Computed values

| Compound | Space group | Functional | Remark | Mixing enthalpy with respect to Pm-3m PdCu and Pm-3m PtCu [meV/atom] |
|---|---|---|---|---|
| PdPtCu<sub>2</sub> | No. 123 | LDA | doubtful: it includes the strain energy of another functional's geometry | -11.57 |